{"formula": "orthorhombic barium thiosilicate", "sg": "Ama2", "xc": "PET-OMAD-S (machine-learned potential)", "incompressibility [GPa]": 33}